Calculations on Al4SiGe3O14 (R-3m) with PBEsol yield an average electron effective mass of 0.30 mₑ. With PBEsol, we obtain for BaY (P-6m2) a mass per unit volume of 4.810 g/cm3, a mean nearest-neighbor separation of 3.784 Å, a unit-cell edge length a of 3.784 Å, a c-axis lattice parameter of 6.299 Å and a ⟨d⟩ from the Y site to its 12 NNs of 3.808 Å. Calculations on magnesium bromide (MgBr2) (R-3m) with HSE06+BSE yield a 589 nm refractive index with excitonic contributions included of 2.023. Calculations on LaIn4AgS8 (R3m) with PBEsol yield a lowest zone-centre optic mode frequency (negative when imaginary) of 23.31 1/cm. With AM05, we obtain for Al3BP3Sb (P3m1) a density of electronic states g(E) within roughly 0.2 eV on either side of the Fermi level of 0.153 states/eV per atom. Calculations on TiAl3 (Pmmm) with MS2 yield a density of electronic states g(E) within roughly 0.2 eV on either side of the Fermi level of 0.500 states/eV per atom. Calculations on In2Al2NP3 (Pmm2) (+3% uniaxial strain along [010]) with PBEsol yield an E(ε) − E(0) of 6.486 meV per atom and a uniaxial tensile stress (negative in compression) of 3.494 GPa. Calculations on CdGeN2 (I-4m2) with HISS yield a theoretical minimum vertical band gap of 2.546 eV, a C11 of 78.78 GPa, a C12 of 16.97 GPa, a C13 of 65.79 GPa, a C33 of 205.9 GPa and a C44 of -24.80 GPa. Calculations on GaAlSb2 (Pmm2) with PBEsol yield a formation enthalpy of -0.1 eV/atom. With PBEsol, we obtain for BaCa2Sb2 (P-3m1) (remark: without LO-TO splitting) a highest Γ-point phonon frequency of 183 1/cm. Calculations on Sn2TeS6 (P-31m) with PET-OMat-S+D3(BJ) (machine-learned potential) yield a Hill shear modulus of 18.13 GPa, an aggregate Young's modulus Y (VRH) of 45.43 GPa, a C11 of 107.3 GPa, a C12 of 32.16 GPa, a C13 of 13.11 GPa and a C33 of 23.43 GPa. With MN12-SX, we obtain for cadmium cyanamide (CdCN2) (R-3m) ((0001) biaxial strain, ε = -0.5%) a theoretical band gap of 3.3 eV.